{"compound": "hexagonal Y2O2S", "space_group": "P-3m1", "system": "temperature: 300", "method": "Boltzmann equation in PET-MAD, on a structure that the potential relaxed and DFT didn't", "mean lattice thermal conductivity at 300 K by the Boltzmann equation in a learned potential [W/(m K)]": 13.89, "lattice thermal conductivity in its best direction at 300 K by the Boltzmann equation in a learned potential [W/(m K)]": 15.43, "lattice thermal conductivity in its worst direction at 300 K by the Boltzmann equation in a learned potential [W/(m K)]": 10.8, "ratio of the best direction's lattice thermal conductivity to the worst's at 300 K by the Boltzmann equation in a learned potential": 1.43, "mean lattice thermal conductivity with one isotope of each element at 300 K by the Boltzmann equation in a learned potential [W/(m K)]": 13.94, "mean width of the phonons, as a share of their frequency, at 300 K by the Boltzmann equation in a learned potential [%]": 1.2}
{"compound": "trigonal lutetium oxysulfide", "space_group": "P-3m1", "system": "temperature: 300", "method": "Boltzmann equation in PET-MAD, on a structure that the potential relaxed and DFT didn't", "mean lattice thermal conductivity at 300 K by the Boltzmann equation in a learned potential [W/(m K)]": 14.74, "lattice thermal conductivity in its best direction at 300 K by the Boltzmann equation in a learned potential [W/(m K)]": 16.94, "lattice thermal conductivity in its worst direction at 300 K by the Boltzmann equation in a learned potential [W/(m K)]": 10.34, "ratio of the best direction's lattice thermal conductivity to the worst's at 300 K by the Boltzmann equation in a learned potential": 1.64, "mean lattice thermal conductivity with one isotope of each element at 300 K by the Boltzmann equation in a learned potential [W/(m K)]": 14.81, "mean width of the phonons, as a share of their frequency, at 300 K by the Boltzmann equation in a learned potential [%]": 1.2}
{"compound": "orthorhombic K2InBi2", "space_group": "Pnma", "system": "temperature: 300", "method": "Boltzmann equation in PET-MAD, on a structure that the potential relaxed and DFT didn't", "mean lattice thermal conductivity at 300 K by the Boltzmann equation in a learned potential [W/(m K)]": 0.25, "lattice thermal conductivity in its best direction at 300 K by the Boltzmann equation in a learned potential [W/(m K)]": 0.29, "lattice thermal conductivity in its worst direction at 300 K by the Boltzmann equation in a learned potential [W/(m K)]": 0.22, "ratio of the best direction's lattice thermal conductivity to the worst's at 300 K by the Boltzmann equation in a learned potential": 1.29, "mean lattice thermal conductivity with one isotope of each element at 300 K by the Boltzmann equation in a learned potential [W/(m K)]": 0.26, "mean width of the phonons, as a share of their frequency, at 300 K by the Boltzmann equation in a learned potential [%]": 5.0}
{"compound": "trigonal Ca2CuBe2As3", "space_group": "P3m1", "system": "temperature: 300", "method": "Boltzmann equation in PET-MAD, on a structure that the potential relaxed and DFT didn't", "mean lattice thermal conductivity at 300 K by the Boltzmann equation in a learned potential [W/(m K)]": 7.22, "lattice thermal conductivity in its best direction at 300 K by the Boltzmann equation in a learned potential [W/(m K)]": 9.07, "lattice thermal conductivity in its worst direction at 300 K by the Boltzmann equation in a learned potential [W/(m K)]": 3.52, "ratio of the best direction's lattice thermal conductivity to the worst's at 300 K by the Boltzmann equation in a learned potential": 2.58, "mean lattice thermal conductivity with one isotope of each element at 300 K by the Boltzmann equation in a learned potential [W/(m K)]": 7.30, "mean width of the phonons, as a share of their frequency, at 300 K by the Boltzmann equation in a learned potential [%]": 1.2}
{"compound": "monoclinic NaBi5Te8", "space_group": "C2/m", "system": "temperature: 300", "method": "Boltzmann equation in PET-MAD, on a structure that the potential relaxed and DFT didn't", "mean lattice thermal conductivity at 300 K by the Boltzmann equation in a learned potential [W/(m K)]": 0.60, "lattice thermal conductivity in its best direction at 300 K by the Boltzmann equation in a learned potential [W/(m K)]": 0.98, "lattice thermal conductivity in its worst direction at 300 K by the Boltzmann equation in a learned potential [W/(m K)]": 0.28, "ratio of the best direction's lattice thermal conductivity to the worst's at 300 K by the Boltzmann equation in a learned potential": 3.49, "mean lattice thermal conductivity with one isotope of each element at 300 K by the Boltzmann equation in a learned potential [W/(m K)]": 0.60, "mean width of the phonons, as a share of their frequency, at 300 K by the Boltzmann equation in a learned potential [%]": 5.0}
{"compound": "Rb2Se3", "space_group": "Cmc21", "system": "temperature: 300", "method": "Boltzmann equation in PET-MAD, on a structure that the potential relaxed and DFT didn't", "mean lattice thermal conductivity at 300 K by the Boltzmann equation in a learned potential [W/(m K)]": 0.56, "lattice thermal conductivity in its best direction at 300 K by the Boltzmann equation in a learned potential [W/(m K)]": 0.64, "lattice thermal conductivity in its worst direction at 300 K by the Boltzmann equation in a learned potential [W/(m K)]": 0.52, "ratio of the best direction's lattice thermal conductivity to the worst's at 300 K by the Boltzmann equation in a learned potential": 1.24, "mean lattice thermal conductivity with one isotope of each element at 300 K by the Boltzmann equation in a learned potential [W/(m K)]": 0.57, "mean width of the phonons, as a share of their frequency, at 300 K by the Boltzmann equation in a learned potential [%]": 4.0}
{"compound": "tetragonal SrPt3Se4", "space_group": "P4/m", "system": "temperature: 300", "method": "Boltzmann equation in PET-MAD, on a structure that the potential relaxed and DFT didn't", "mean lattice thermal conductivity at 300 K by the Boltzmann equation in a learned potential [W/(m K)]": 6.52, "lattice thermal conductivity in its best direction at 300 K by the Boltzmann equation in a learned potential [W/(m K)]": 10.95, "lattice thermal conductivity in its worst direction at 300 K by the Boltzmann equation in a learned potential [W/(m K)]": 4.30, "ratio of the best direction's lattice thermal conductivity to the worst's at 300 K by the Boltzmann equation in a learned potential": 2.55, "mean lattice thermal conductivity with one isotope of each element at 300 K by the Boltzmann equation in a learned potential [W/(m K)]": 6.65, "mean width of the phonons, as a share of their frequency, at 300 K by the Boltzmann equation in a learned potential [%]": 0.8}
{"compound": "orthorhombic PbGa2O4", "space_group": "Ama2", "system": "temperature: 300", "method": "Boltzmann equation in PET-MAD, on a structure that the potential relaxed and DFT didn't", "mean lattice thermal conductivity at 300 K by the Boltzmann equation in a learned potential [W/(m K)]": 1.36, "lattice thermal conductivity in its best direction at 300 K by the Boltzmann equation in a learned potential [W/(m K)]": 1.62, "lattice thermal conductivity in its worst direction at 300 K by the Boltzmann equation in a learned potential [W/(m K)]": 1.22, "ratio of the best direction's lattice thermal conductivity to the worst's at 300 K by the Boltzmann equation in a learned potential": 1.32, "mean lattice thermal conductivity with one isotope of each element at 300 K by the Boltzmann equation in a learned potential [W/(m K)]": 1.37, "mean width of the phonons, as a share of their frequency, at 300 K by the Boltzmann equation in a learned potential [%]": 4.7}
{"compound": "tetragonal La2ThO4Te", "space_group": "P4/nmm", "system": "temperature: 300", "method": "Boltzmann equation in PET-MAD, on a structure that the potential relaxed and DFT didn't", "mean lattice thermal conductivity at 300 K by the Boltzmann equation in a learned potential [W/(m K)]": 6.36, "lattice thermal conductivity in its best direction at 300 K by the Boltzmann equation in a learned potential [W/(m K)]": 8.24, "lattice thermal conductivity in its worst direction at 300 K by the Boltzmann equation in a learned potential [W/(m K)]": 2.59, "ratio of the best direction's lattice thermal conductivity to the worst's at 300 K by the Boltzmann equation in a learned potential": 3.18, "mean lattice thermal conductivity with one isotope of each element at 300 K by the Boltzmann equation in a learned potential [W/(m K)]": 6.46, "mean width of the phonons, as a share of their frequency, at 300 K by the Boltzmann equation in a learned potential [%]": 1.9}
{"compound": "TaON", "space_group": "Pca21", "system": "temperature: 300", "method": "Boltzmann equation in PET-MAD, on a structure that the potential relaxed and DFT didn't", "mean lattice thermal conductivity at 300 K by the Boltzmann equation in a learned potential [W/(m K)]": 9.54, "lattice thermal conductivity in its best direction at 300 K by the Boltzmann equation in a learned potential [W/(m K)]": 11.96, "lattice thermal conductivity in its worst direction at 300 K by the Boltzmann equation in a learned potential [W/(m K)]": 7.63, "ratio of the best direction's lattice thermal conductivity to the worst's at 300 K by the Boltzmann equation in a learned potential": 1.57, "mean lattice thermal conductivity with one isotope of each element at 300 K by the Boltzmann equation in a learned potential [W/(m K)]": 9.55, "mean width of the phonons, as a share of their frequency, at 300 K by the Boltzmann equation in a learned potential [%]": 1.9}
{"compound": "LuSF", "space_group": "Pnma", "system": "temperature: 300", "method": "Boltzmann equation in PET-MAD, on a structure that the potential relaxed and DFT didn't", "mean lattice thermal conductivity at 300 K by the Boltzmann equation in a learned potential [W/(m K)]": 3.66, "lattice thermal conductivity in its best direction at 300 K by the Boltzmann equation in a learned potential [W/(m K)]": 4.77, "lattice thermal conductivity in its worst direction at 300 K by the Boltzmann equation in a learned potential [W/(m K)]": 2.47, "ratio of the best direction's lattice thermal conductivity to the worst's at 300 K by the Boltzmann equation in a learned potential": 1.93, "mean lattice thermal conductivity with one isotope of each element at 300 K by the Boltzmann equation in a learned potential [W/(m K)]": 3.66, "mean width of the phonons, as a share of their frequency, at 300 K by the Boltzmann equation in a learned potential [%]": 2.6}
{"compound": "cubic IrAsTe", "space_group": "P2_13", "system": "temperature: 300", "method": "Boltzmann equation in PET-MAD, on a structure that the potential relaxed and DFT didn't", "mean lattice thermal conductivity at 300 K by the Boltzmann equation in a learned potential [W/(m K)]": 19.51, "lattice thermal conductivity in its best direction at 300 K by the Boltzmann equation in a learned potential [W/(m K)]": 19.51, "lattice thermal conductivity in its worst direction at 300 K by the Boltzmann equation in a learned potential [W/(m K)]": 19.51, "ratio of the best direction's lattice thermal conductivity to the worst's at 300 K by the Boltzmann equation in a learned potential": 1.00, "mean lattice thermal conductivity with one isotope of each element at 300 K by the Boltzmann equation in a learned potential [W/(m K)]": 19.95, "mean width of the phonons, as a share of their frequency, at 300 K by the Boltzmann equation in a learned potential [%]": 0.3}
{"compound": "MgAgAs-type TiPtGe", "system": "temperature: 300", "method": "Boltzmann equation in PET-OMat (on a structure that the potential relaxed and DFT didn't)", "mean lattice thermal conductivity at 300 K by the Boltzmann equation in a learned potential [W/(m K)]": 21.40, "lattice thermal conductivity in its best direction at 300 K by the Boltzmann equation in a learned potential [W/(m K)]": 21.40, "lattice thermal conductivity in its worst direction at 300 K by the Boltzmann equation in a learned potential [W/(m K)]": 21.4, "ratio of the best direction's lattice thermal conductivity to the worst's at 300 K by the Boltzmann equation in a learned potential": 1.00, "mean lattice thermal conductivity with one isotope of each element at 300 K by the Boltzmann equation in a learned potential [W/(m K)]": 22.10, "mean width of the phonons, as a share of their frequency, at 300 K by the Boltzmann equation in a learned potential [%]": 0.5}
{"compound": "SrWO4", "space_group": "I41/amd", "system": "temperature: 300", "method": "Boltzmann equation in PET-MAD, on a structure that the potential relaxed and DFT didn't", "mean lattice thermal conductivity at 300 K by the Boltzmann equation in a learned potential [W/(m K)]": 2.49, "lattice thermal conductivity in its best direction at 300 K by the Boltzmann equation in a learned potential [W/(m K)]": 3.31, "lattice thermal conductivity in its worst direction at 300 K by the Boltzmann equation in a learned potential [W/(m K)]": 2.09, "ratio of the best direction's lattice thermal conductivity to the worst's at 300 K by the Boltzmann equation in a learned potential": 1.58, "mean lattice thermal conductivity with one isotope of each element at 300 K by the Boltzmann equation in a learned potential [W/(m K)]": 2.50, "mean width of the phonons, as a share of their frequency, at 300 K by the Boltzmann equation in a learned potential [%]": 5.1, "observed": "SrWO4 (I41/a): thermal conductivity 3 W/(m K) (single crystal, 298 K)"}
{"compound": "orthorhombic Ca2BeAs2", "space_group": "Ibam", "system": "temperature: 300", "method": "Boltzmann equation in PET-MAD, on a structure that the potential relaxed and DFT didn't", "mean lattice thermal conductivity at 300 K by the Boltzmann equation in a learned potential [W/(m K)]": 4.02, "lattice thermal conductivity in its best direction at 300 K by the Boltzmann equation in a learned potential [W/(m K)]": 4.33, "lattice thermal conductivity in its worst direction at 300 K by the Boltzmann equation in a learned potential [W/(m K)]": 3.40, "ratio of the best direction's lattice thermal conductivity to the worst's at 300 K by the Boltzmann equation in a learned potential": 1.27, "mean lattice thermal conductivity with one isotope of each element at 300 K by the Boltzmann equation in a learned potential [W/(m K)]": 4.07, "mean width of the phonons, as a share of their frequency, at 300 K by the Boltzmann equation in a learned potential [%]": 1.1}
{"compound": "rhombohedral TaVOs2Sb2", "space_group": "R3m", "system": "temperature: 300", "method": "Boltzmann equation in PET-OMat, on a structure that the potential relaxed and DFT didn't", "mean lattice thermal conductivity at 300 K by the Boltzmann equation in a learned potential [W/(m K)]": 7.42, "mean lattice thermal conductivity with one isotope of each element at 300 K by the Boltzmann equation in a learned potential [W/(m K)]": 7.45, "mean width of the phonons, as a share of their frequency, at 300 K by the Boltzmann equation in a learned potential [%]": 0.8, "share of the lattice thermal conductivity that is tunnelling between modes at 300 K by the Boltzmann equation in a learned potential [%]": 2, "share of the heat-carrying phonons' scattering that is by four-phonon collisions at 300 K by the Boltzmann equation in a learned potential [%]": 8, "free path beyond which half of the heat is carried at 300 K by the Boltzmann equation in a learned potential [nm]": 46.9}